Compound & Symmetry & Theory & Electronic DOS in a window of about ±0.4 eV centered on the Fermi energy [states/eV per atom] \\
\hline
Ti4ZnRh & P4/nmm & PBEsol & 0.732 \\